Simulation summary

tetragonal LaCaS<sub>2</sub> (#123) | r2SCAN | nearest neighbours (Ca–S) 2.90 Å | nearest neighbours (La–S) 2.90 Å
trigonal V<sub>2</sub>AlSr<sub>3</sub>O<sub>9</sub> (#164) | r2SCAN+U | interband ε2 (0.5 eV) 2.9 | interband ε2 (0.75 eV) 4.4 | interband ε2 (1 eV) 1.4 | interband ε2 (1.25 eV) 0.22 | interband ε2 (1.5 eV) 0.01 | interband ε2 (2 eV) 0.11
rhombohedral Fe<sub>3</sub>Sc<sub>2</sub>Si (#166) | r2SCAN | nearest neighbours (Fe–Si) 2.48 Å | nearest neighbours (Sc–Fe) 2.91 Å
monoclinic NpK<sub>2</sub>Cl<sub>7</sub> (#15) | r2SCAN+U | mean Bader charge (K) 0.89 e | mean Bader charge (Np) 2.45 e | mean Bader charge (Cl) -0.60 e
orthorhombic Pt<sub>4</sub>Zr<sub>3</sub>Si<sub>4</sub> (#71) | r2SCAN | mean Bader charge (Zr) 1.65 e | mean Bader charge (Pt) -1.47 e | mean Bader charge (Si) 0.23 e
MnSeO4 (Cmcm) | r2SCAN+U | elastic constant (C11) 169 GPa | elastic constant (C12) 48.6 GPa | elastic constant (C13) 53.4 GPa | elastic constant (C22) 80.1 GPa | elastic constant (C23) 34.4 GPa | elastic constant (C33) 78.1 GPa
tetragonal InAu<sub>2</sub>AgBa (#119) | r2SCAN | interband ε2 (0.5 eV) 59 | interband ε2 (0.75 eV) 46 | interband ε2 (1 eV) 35 | interband ε2 (1.25 eV) 28 | interband ε2 (1.5 eV) 19 | interband ε2 (2 eV) 10
tetragonal MnMg<sub>3</sub>Te<sub>4</sub> (#115) | r2SCAN+rVV10 | electron mass (in the ab plane) 1.4 m_e | electron mass (along c) 41 m_e
tetragonal PtPd<sub>2</sub>LaP (#129) | r2SCAN | mean interband ε2 from 800 to 2500 nm 34
tetragonal CaSi<sub>3</sub> (#139) | r2SCAN | elastic constant (C11) 132 GPa | elastic constant (C12) 29.6 GPa | elastic constant (C13) 26.8 GPa | elastic constant (C33) 119 GPa | elastic constant (C44) 41.9 GPa | elastic constant (C66) 63.1 GPa
monoclinic PaTl<sub>5</sub>S<sub>6</sub> (#12) | r2SCAN+rVV10 | electrons per atom (filled shells, S 3p) 4.4 | band centre from the Fermi level (filled shells, S 3p) -2.49 eV
PuMnNa2S4 (P2/m) | r2SCAN shifted to the HSE06 gap | refractive index at long wavelengths 2.52 | electronic permittivity 6.34 | refractive index at 589 nm 2.35 | birefringence at long wavelengths 0.481 | birefringence at 589 nm 0.359 | onset of direct absorption at 1 per μm 1.43 eV